Calculations on Fe5Pt (Cmmm) with r2SCAN (remark: metallic, and in good metals electrons carry most of the heat) yield an electronic thermal conductivity at 300 K from the Wiedemann–Franz law (PBEsol) of 180 W m-1 K-1, a ratio of bulk to shear moduli (K/G) of 2.34, a longitudinal wave velocity of 5.41 km/s, a transverse sound velocity of 2.82 km/s, a v_m of 3.16 km/s, a T_Debye of 405 K and a κ_min of 1.1 W m-1 K-1.